First-principles data

| formula | symmetry | method | remark | result |
|---|---|---|---|---|
| CoNiSn6 | C2/m | DFT-r2SCAN | metallic, and in good metals electrons carry most of the heat | bulk over shear modulus 1.95; longitudinal sound speed 4.13 km/s; transverse sound speed 2.28 km/s; mean sound speed 2.54 km/s; Debye temperature 270 K; minimum lattice thermal conductivity 0.62 W/(m K) |
| Ag2HgSnTe3S | Cm | r²SCAN shifted to the HSE06 gap + SOC | - | calculated onset above band gap 0.02 eV; onset of direct absorption at 10 per μm 1.41 eV; direct absorption at 589 nm 24 per μm; efficiency of an ideal solar cell 0.5 μm thick by direct absorption 11.9 % |
| Nb4O5 | P42/nmc | r²SCAN shifted to the HSE06 gap | - | calculated onset above band gap 0.08 eV; onset of direct absorption at 10 per μm 1.18 eV; direct absorption at 589 nm 25 per μm; efficiency of an ideal solar cell 0.5 μm thick by direct absorption 27.5 % |
| RbK3Tl4Br8 | R-3m | r²SCAN+rVV10 | - | field gradient Vzz (Rb) 0.081 ×10²¹ V/m²; field gradient's asymmetry (Rb) 0.00; quadrupole coupling size (Rb) 0.262 MHz; highest NQR line (Rb) 0.131 MHz; field gradient Vzz (K) -0.147 ×10²¹ V/m²; field gradient's asymmetry (K) 0.87 |
| Rb2Ag2MgCl6 | R-3m | r²SCAN+rVV10 | - | mean electron mass 0.39 electron masses |
| CrGeOS | Cm | DFT-r2SCAN | - | energy of formation -0.93 eV per atom |
| BaAgSi | P213 | DFT-r2SCAN | - | mean Bader basin volume (Ba) 29.0 Å³; mean Bader basin volume (Ag) 27.1 Å³; mean Bader basin volume (Si) 26.2 Å³ |
| TlIn2GaBr4 | P2/m | r²SCAN+rVV10 | - | distance to the next valence band 0.18 eV |